Simulation summary

ferroelectric orthorhombic HfO₂, W_Hf, charge 0, spin 1, about C1 symmetry, nucleus: Hf with 7 O at 2.03 to 2.27 Å, 3.39 Å from the atom with the most spin
functional: HSE
remark: hardly checked against measurements for such a metal; the electron may be partly the host's own; the isotropic part lacks core polarization
hafnium-177 hyperfine interaction tensor eigenvalue closest to zero: 6.01 MHz
¹⁷⁷Hf HFC principal value Aii (second largest in magnitude): 6.34 MHz
principal component of A(¹⁷⁷Hf) with the largest absolute value: 6.97 MHz

HfO₄Si [I4₁/amd, #141], N_O-Ti_Hf pair, charge 0, spin 1/2, about Cs symmetry, nucleus: Hf with 7 O at 2.10 to 2.28 Å and 1 N at 2.31 Å, 2.31 Å from the atom with the most spin
functional: HSE
remark: the isotropic part lacks core polarization
hafnium-177 hyperfine interaction tensor eigenvalue closest to zero: -15.4 MHz
¹⁷⁷Hf HFC principal value Aii (second largest in magnitude): -15.6 MHz
principal component of A(¹⁷⁷Hf) with the largest absolute value: -17.2 MHz